Computed values

compound, system, method, remark, ¹⁷O quadrupolar coupling constant C_Q [MHz], EFG asymmetry parameter η
"InGaZnO4 (amorphous, quench rate = 3 K/ps)", "O atom (bonded to 1 In, 1 Ga and 2 Zn; 2.91 Å from the defect) at an O vacancy (charge 0; the missing O was bonded to 3 In and 1 Zn; nearest metals In at 1.4 Å, In at 2.0 Å, In at 2.7 Å, Zn at 2.7 Å and Ga at 3.1 Å)", DFT (r2SCAN), "such values missed their lab check; a learned potential made the glass; it may ionize in a larger cell; the sign means little, as η is near 1", -2.34, 0.99